Computed values

Q: What does r2SCAN+U give for rhombohedral Cu1 Fe4 La3 O15 Sr2 (R-3m, no. 166)?
A: The La 5d orbital occupancy per atom is 1.1, the DOS-weighted average of E − EF over occupied La 5d states is -3.53 eV, the La 4f orbital occupancy per atom is 0.2, the DOS-weighted average of E − EF over occupied La 4f states is -2.61 eV, the Cu 3d orbital occupancy per atom is 9.0 and the DOS-weighted average of E − EF over occupied Cu 3d states is -4.71 eV.

Q: What does r2SCAN+rVV10 give for rhombohedral I6 Na2 Sc1 Tl1 (R3, no. 146)?
A: The Tl 6s orbital occupancy per atom is 2.0, the centroid of the occupied Tl 6s PDOS (E_VBM = 0) is -3.91 eV, the Tl 6p orbital occupancy per atom is 1.0, the Sc 3d orbital occupancy per atom is 1.6, the I 5p orbital occupancy per atom is 5.4 and the centroid of the occupied I 5p PDOS (E_VBM = 0) is -1.54 eV.

Task: estimate the r2SCAN+rVV10 result for triclinic C12H24MnN10O10 (P-1, no. 2).
Answer: N 2p orbital occupancy per atom 3.0, centroid of the occupied N 2p PDOS (E_VBM = 0) -5.62 eV, H 1s orbital occupancy per atom 0.5 and centroid of the occupied H 1s PDOS (E_VBM = 0) -7.35 eV

Task: estimate the r2SCAN result for orthorhombic Ga1 Y2 Zn5 (Cmcm, no. 63).
Answer: Ga 4p orbital occupancy per atom 3.1 and DOS-weighted average of E − EF over occupied Ga 4p states -2.02 eV

Q: What does r2SCAN give for monoclinic Be1 Cs1 N3 U1 (P2_1/m, no. 11)?
A: The N 2p orbital occupancy per atom is 3.9 and the centroid of the occupied N 2p PDOS (E_VBM = 0) is -2.03 eV.

Q: What does r2SCAN+rVV10 give for orthorhombic S2 Se2 Tl3 V1 (Fmm2, no. 42)?
A: The Tl 6s orbital occupancy per atom is 1.8, the centroid of the occupied Tl 6s PDOS (E_VBM = 0) is -4.12 eV, the Tl 6p orbital occupancy per atom is 1.0, the V 3d orbital occupancy per atom is 3.7, the centroid of the occupied V 3d PDOS (E_VBM = 0) is -2.03 eV and the Se 4p orbital occupancy per atom is 4.4.

Task: estimate the r2SCAN+rVV10 result for monoclinic Cl8 Ga2 Hg1 (C2/m, no. 12).
Answer: Hg 5d orbital occupancy per atom 10, centroid of the occupied Hg 5d PDOS (E_VBM = 0) -5.06 eV, Ga 4s orbital occupancy per atom 0.9, centroid of the occupied Ga 4s PDOS (E_VBM = 0) -7.74 eV, Ga 4p orbital occupancy per atom 1.5 and Cl 3p orbital occupancy per atom 5.4

Task: estimate the r2SCAN result for orthorhombic Cu3 Ga8 Y3 (Immm, no. 71).
Answer: Y 4d orbital occupancy per atom 2.2, DOS-weighted average of E − EF over occupied Y 4d states -2.81 eV, Cu 3d orbital occupancy per atom 9.7, DOS-weighted average of E − EF over occupied Cu 3d states -3.64 eV, Ga 4s orbital occupancy per atom 1.0 and DOS-weighted average of E − EF over occupied Ga 4s states -7.28 eV

Task: estimate the r2SCAN+rVV10 result for triclinic As2 F14 H2 Hg1 (P-1, no. 2).
Answer: H 1s orbital occupancy per atom 0.2, centroid of the occupied H 1s PDOS (E_VBM = 0) -5.69 eV, F 2p orbital occupancy per atom 5.5 and centroid of the occupied F 2p PDOS (E_VBM = 0) -1.96 eV

Task: estimate the r2SCAN result for YRhSn (Pnma).
Answer: Y 4d orbital occupancy per atom 2.0, DOS-weighted average of E − EF over occupied Y 4d states -2.38 eV, Rh 4d orbital occupancy per atom 8.5, DOS-weighted average of E − EF over occupied Rh 4d states -2.44 eV, Sn 5s orbital occupancy per atom 1.3 and DOS-weighted average of E − EF over occupied Sn 5s states -8.05 eV

Task: estimate the r2SCAN result for Ca3Pt2Zn2As4 (P-3m1).
Answer: Pt 5d orbital occupancy per atom 9.2, DOS-weighted average of E − EF over occupied Pt 5d states -3.24 eV, Zn 3d orbital occupancy per atom 10, DOS-weighted average of E − EF over occupied Zn 3d states -7.17 eV, As 4s orbital occupancy per atom 1.7 and DOS-weighted average of E − EF over occupied As 4s states -11.11 eV

Task: estimate the r2SCAN result for triclinic Mg4 N4 Ti1 (P-1, no. 2).
Answer: Ti 3d orbital occupancy per atom 2.4, centroid of the occupied Ti 3d PDOS (E_VBM = 0) -2.23 eV, N 2p orbital occupancy per atom 4.7 and centroid of the occupied N 2p PDOS (E_VBM = 0) -1.82 eV

Q: What does r2SCAN give for tetragonal Ir4 Sc1 Sn3 Sr2 (P-4m2, no. 115)?
A: The Sn 5p orbital occupancy per atom is 2.9 and the DOS-weighted average of E − EF over occupied Sn 5p states is -3.42 eV.

Q: What does r2SCAN give for orthorhombic Bi1 O8 Sc2 W1 (Cmmm, no. 65)?
A: The W 5d orbital occupancy per atom is 3.0, the DOS-weighted average of E − EF over occupied W 5d states is -5.35 eV, the O 2p orbital occupancy per atom is 4.9 and the DOS-weighted average of E − EF over occupied O 2p states is -3.40 eV.

Task: estimate the r2SCAN result for orthorhombic B4 Cr1 Fe2 (Immm, no. 71).
Answer: Cr 3d orbital occupancy per atom 5.1, DOS-weighted average of E − EF over occupied Cr 3d states -2.81 eV, Fe 3d orbital occupancy per atom 6.8, DOS-weighted average of E − EF over occupied Fe 3d states -2.93 eV, B 2p orbital occupancy per atom 2.6 and DOS-weighted average of E − EF over occupied B 2p states -5.83 eV

Task: estimate the r2SCAN result for rhombohedral Mn1 S3 Ti1 (R-3, no. 148).
Answer: Mn 3d orbital occupancy per atom 5.3, centroid of the occupied Mn 3d PDOS (E_VBM = 0) -2.94 eV, Ti 3d orbital occupancy per atom 2.6, centroid of the occupied Ti 3d PDOS (E_VBM = 0) -3.05 eV, S 3p orbital occupancy per atom 4.8 and centroid of the occupied S 3p PDOS (E_VBM = 0) -3.10 eV

Task: estimate the r2SCAN result for monoclinic Gd2 Hf1 O5 (C2/c, no. 15).
Answer: Gd 5d orbital occupancy per atom 1.2, centroid of the occupied Gd 5d PDOS (E_VBM = 0) -2.19 eV, Gd 4f orbital occupancy per atom 7.1, centroid of the occupied Gd 4f PDOS (E_VBM = 0) -1.99 eV, Hf 5d orbital occupancy per atom 1.7 and centroid of the occupied Hf 5d PDOS (E_VBM = 0) -2.74 eV

Q: What does r2SCAN+U give for rhombohedral Br6 Fr1 Np1 (R-3m, no. 166)?
A: The Np 6d orbital occupancy per atom is 2.4, the Np 5f orbital occupancy per atom is 3.8, the centroid of the occupied Np 5f PDOS (E_VBM = 0) is -1.38 eV, the Br 4p orbital occupancy per atom is 5.2 and the centroid of the occupied Br 4p PDOS (E_VBM = 0) is -1.43 eV.

Task: estimate the r2SCAN+rVV10 result for monoclinic ordered Cs0.5Li0.5ZnCl3 (C2/c, no. 15).
Answer: Cs 5p orbital occupancy per atom 6.0, centroid of the occupied Cs 5p PDOS (E_VBM = 0) -6.21 eV, Zn 3d orbital occupancy per atom 10, centroid of the occupied Zn 3d PDOS (E_VBM = 0) -5.11 eV, Cl 3p orbital occupancy per atom 5.7 and centroid of the occupied Cl 3p PDOS (E_VBM = 0) -1.50 eV

Task: estimate the r2SCAN result for SrScPO (Pmc21).
Answer: Sc 3d orbital occupancy per atom 1.5, centroid of the occupied Sc 3d PDOS (E_VBM = 0) -2.74 eV, P 3p orbital occupancy per atom 4.6, centroid of the occupied P 3p PDOS (E_VBM = 0) -1.21 eV, O 2p orbital occupancy per atom 5.1 and centroid of the occupied O 2p PDOS (E_VBM = 0) -3.98 eV

Task: estimate the r2SCAN result for orthorhombic Br1 F4 Fr1 (Immm, no. 71).
Answer: Br 4p orbital occupancy per atom 3.3, centroid of the occupied Br 4p PDOS (E_VBM = 0) -4.07 eV, F 2p orbital occupancy per atom 5.5 and centroid of the occupied F 2p PDOS (E_VBM = 0) -3.02 eV

Task: estimate the r2SCAN result for orthorhombic Cd1 O4 Rb2 Si1 (C222_1, no. 20).
Answer: O 2p orbital occupancy per atom 5.3 and centroid of the occupied O 2p PDOS (E_VBM = 0) -2.01 eV

Q: What does r2SCAN give for tetragonal Li1 Mg1 Sn2 Sr1 (I-4m2, no. 119)?
A: The Sn 5s orbital occupancy per atom is 1.6, the DOS-weighted average of E − EF over occupied Sn 5s states is -7.35 eV, the Sn 5p orbital occupancy per atom is 3.8 and the DOS-weighted average of E − EF over occupied Sn 5p states is -1.90 eV.

Task: estimate the r2SCAN+rVV10 result for tetragonal Ba2 Bi1 N1 Ni1 (P4/mmm, no. 123).
Answer: Bi 6p orbital occupancy per atom 4.4, DOS-weighted average of E − EF over occupied Bi 6p states -1.82 eV, N 2p orbital occupancy per atom 4.4 and DOS-weighted average of E − EF over occupied N 2p states -3.69 eV

Task: estimate the r2SCAN result for orthorhombic Ag2 Ca1 Ge1 (Cmc2_1, no. 36).
Answer: Ag 4d orbital occupancy per atom 9.8, DOS-weighted average of E − EF over occupied Ag 4d states -5.14 eV, Ge 4s orbital occupancy per atom 1.7, DOS-weighted average of E − EF over occupied Ge 4s states -8.48 eV, Ge 4p orbital occupancy per atom 3.8 and DOS-weighted average of E − EF over occupied Ge 4p states -2.43 eV

Q: What does r2SCAN give for tetragonal Ba1 Ge1 Rh2 Sn1 (I4mm, no. 107)?
A: The Ba 5p orbital occupancy per atom is 6.0, the DOS-weighted average of E − EF over occupied Ba 5p states is -13.86 eV, the Rh 4d orbital occupancy per atom is 8.5, the DOS-weighted average of E − EF over occupied Rh 4d states is -2.71 eV, the Sn 5s orbital occupancy per atom is 1.5 and the DOS-weighted average of E − EF over occupied Sn 5s states is -7.68 eV.

Q: What does r2SCAN+rVV10 give for monoclinic C14H10Cl2N2 (P2_1/c, no. 14)?
A: The C 2p orbital occupancy per atom is 2.8, the centroid of the occupied C 2p PDOS (E_VBM = 0) is -5.08 eV, the H 1s orbital occupancy per atom is 0.7, the centroid of the occupied H 1s PDOS (E_VBM = 0) is -6.14 eV, the N 2p orbital occupancy per atom is 3.3 and the centroid of the occupied N 2p PDOS (E_VBM = 0) is -3.78 eV.

Task: estimate the r2SCAN result for orthorhombic La1 Pt1 Si1 Zn2 (Imm2, no. 44).
Answer: Zn 3d orbital occupancy per atom 9.9, DOS-weighted average of E − EF over occupied Zn 3d states -7.42 eV, Si 3p orbital occupancy per atom 3.4 and DOS-weighted average of E − EF over occupied Si 3p states -3.15 eV

Task: estimate the r2SCAN result for hexagonal Cu1 Lu1 Sn1 (P6_3/mmc, no. 194).
Answer: Sn 5s orbital occupancy per atom 1.3, DOS-weighted average of E − EF over occupied Sn 5s states -8.16 eV, Sn 5p orbital occupancy per atom 3.3 and DOS-weighted average of E − EF over occupied Sn 5p states -2.87 eV

Q: What does r2SCAN give for orthorhombic Cu1 Ge4 Hf1 Zr1 (Cmcm, no. 63)?
A: The Ge 4s orbital occupancy per atom is 1.4, the DOS-weighted average of E − EF over occupied Ge 4s states is -8.87 eV, the Ge 4p orbital occupancy per atom is 2.8 and the DOS-weighted average of E − EF over occupied Ge 4p states is -3.47 eV.

Task: estimate the r2SCAN result for HfRhPdZn (I-4m2).
Answer: Hf 5d orbital occupancy per atom 3.0, DOS-weighted average of E − EF over occupied Hf 5d states -3.09 eV, Rh 4d orbital occupancy per atom 8.5, DOS-weighted average of E − EF over occupied Rh 4d states -2.77 eV, Pd 4d orbital occupancy per atom 9.2 and DOS-weighted average of E − EF over occupied Pd 4d states -3.99 eV

Task: estimate the r2SCAN result for orthorhombic La3 O1 Pd1 (Pnma, no. 62).
Answer: O 2p orbital occupancy per atom 4.8 and DOS-weighted average of E − EF over occupied O 2p states -5.04 eV